Computed values

Crystal; Space group; Functional; B_0 [GPa]
Hf3V3GeSi2; No. 189; r²SCAN; 147